First-principles data

When ordered Ta0.25Nb0.75O2F [Pmm2] is calculated with evGW0@r²SCAN, the calculated smallest direct gap is 3.814 eV.